DFT results

Hf2IrPtCu2Al2 in P-4m2 | DFT-PBEsol | density of states within about 0.4 eV of the Fermi level 0.449 states/eV per atom
Mn$_{3}$Ga in P6$_{3}$/mmc, at 6 GPa | DFT (LDA) (remark: not the ground state; doubtful) | magnetocrystalline anisotropy (positive for an easy axis) -0.146 meV/atom | magnetocrystalline anisotropy per volume (positive for an easy axis) -2.177 MJ/m³ | orbital moment of the most magnetic element 0.007 μB; vs experiment: Mn3Ga (D0_22, I4/mmm) at ambient pressure: magnetic anisotropy constant 1 MJ/m³ (298 K)
SiH$_{4}$ in I$\bar{4}$3m, -0.8% biaxial strain in the (111) plane | r2SCAN+D3(BJ) (remark: doubtful) | mean electron effective mass 0.87 m_e
Mg$_{4}$Mo$_{3}$WN$_{8}$ in Imm2, -3% biaxial strain in the (001) plane, other dimensions held | DFT (r2SCAN) | hole mass (harmonic mean over directions) 0.362 m_e | energy relative to the unstrained cell 40.00 meV/atom | mean in-plane stress, positive in tension -23.26 GPa